Task: estimate the r2SCAN+rVV10 result for the band of the bend of OH bonded to two Al (the 4th highest in wavenumber of 4 such; 3 modes per cell) at the reacting site after the step O-H* + Hf(MeCp)2Me(OMe) → O-Hf(MeCp)2(OMe)* + CH4 on OH-terminated α-Al2O3(0001) with 15.3 bridging OH nm⁻² (1.4 nm² cell) (remark: such values missed their lab check in r2SCAN+rVV10; the product may have lower forms; less sure, as it couples to atoms that were held).
Answer: min. harmonic freq. in the band 618 cm^-1 and maximum harmonic wavenumber among the band's modes 640 cm^-1

Task: estimate the r2SCAN+rVV10 result for the band of the rock of NH2 bonded to Si (2 modes per cell) at the reacting site before the step N-H* + SiMe3Cl → N-SiMe3* + HCl on (0001) face of beta-Si3N4 carrying 6.0 NH2 sites and 6.0 NH sites per nm² (1.5 nm² cell) (remark: such values missed their lab check in r2SCAN+rVV10).
Answer: min. harmonic freq. in the band 853 cm^-1 and maximum harmonic wavenumber among the band's modes 884 cm^-1

Q: What does r2SCAN+rVV10 give for the band of the symmetric C-H stretch of CH3 bonded to N (4 modes per cell) at the reacting site after the step O-H* + HfCp(NMe2)3 → O-Hf(C5H5)(NMe2)2* + HNMe2 on α-cristobalite SiO2(101) with 4.9 single silanols per nm² (1.6 nm² cell) (remark: such values missed their lab check in r2SCAN+rVV10; the product may have lower forms)?
A: The min. harmonic freq. in the band is 2945 cm^-1 and the maximum harmonic wavenumber among the band's modes is 2952 cm^-1.

Q: What does r2SCAN+rVV10 give for the band of the Si-O stretch of OH bonded to Si (mixed with the bend of OH bonded to Si; motion of the slab's own bonds; the lower in wavenumber of 2 such; 4 modes per cell) on Si0.5Ge0.5(100), with OH on each dimer's Si and H on its Ge, on alternate sides of the row (1.2 nm² cell) (remark: one random arrangement of the alloy)?
A: The min. harmonic freq. in the band is 792 cm^-1, the maximum harmonic wavenumber among the band's modes is 818 cm^-1, the harmonic vibrational wavenumber for light polarised along the surface normal is 817 cm^-1 and the harmonic frequency for in-plane polarization is 803 cm^-1.

Task: estimate the r2SCAN+rVV10 result for the band of the bend of SiH bonded to three Si (6 modes per cell) at the reacting site after the step AsH3(g) → AsH2* + H* (at two bonded surface atoms (bare Si and bare Si)) on otherwise H-terminated Si(110) (1.3 nm² cell) (remark: the product may have lower forms).
Answer: min. harmonic freq. in the band 610 cm^-1 and maximum harmonic wavenumber among the band's modes 654 cm^-1

Task: estimate the r2SCAN+rVV10 result for the band of the rock of CH3 bonded to Si (the highest in wavenumber of 3 such; 3 modes per cell) at the reacting site after the step Ge-H* + SiMe3(NMe2) → Ge-SiMe3* + HNMe2 on H-saturated Ge(100)-2×1 (two H per dimer, one on each Ge) (1.3 nm² cell) (remark: the product may have lower forms).
Answer: min. harmonic freq. in the band 845 cm^-1 and maximum harmonic wavenumber among the band's modes 856 cm^-1

Task: estimate the r2SCAN+rVV10 result for the band of the rock of NH2 bonded to Al (mixed with the Al-N stretch of NH2 bonded to Al; 6 modes per cell) at the reacting site before the step N-H* + MoO2Cl2 → N-MoO2Cl* + HCl on AlN(10-10), with one NH2 on each top Al and one H on each top N (0.9 nm² cell).
Answer: min. harmonic freq. in the band 725 cm^-1, maximum harmonic wavenumber among the band's modes 754 cm^-1, harmonic vibrational wavenumber for light polarised along the surface normal 736 cm^-1 and harmonic frequency for in-plane polarization 730 cm^-1

Q: What does r2SCAN+rVV10 give for the band of the bend of OH bonded to Ga (mixed with the wag of OH2 bonded to Ga; the higher in wavenumber of 2 such; 7 modes per cell) on GaN(0001), with OH on three in four of the top Ga atoms and H2O on the rest (1.0 nm² cell) (remark: the slab has an unscreened polarization field)?
A: The min. harmonic freq. in the band is 895 cm^-1 and the maximum harmonic wavenumber among the band's modes is 994 cm^-1.